Calculated properties

We ran hybrid DFT (HSE06) on LaY₃S₆(30-1) in P2₁/m, #11 (top layer S, then 2 S, from the bulk band edges) and found that its EA is 4.74 eV.